Calculated properties

Q: What does r2SCAN give for the (102) facet of MoP2Ru3 in #26?
A: The surface energy is 2.21 J/m2.

Q: What does r2SCAN give for the (100) surface of Ti2AuAl in I4/mmm?
A: The surface energy is 1.78 J/m2.

Task: estimate the r2SCAN result for the (010) facet of Au2CoO5 in #2 (remark: perhaps lowered by a distortion).
Answer: surface energy 0.62 J/m2

Q: What does r²SCAN+U+rVV10 give for the (331) facet of manganese(II) aluminate spinel (remark: may be polar)?
A: The surface energy is 2.15 J/m2.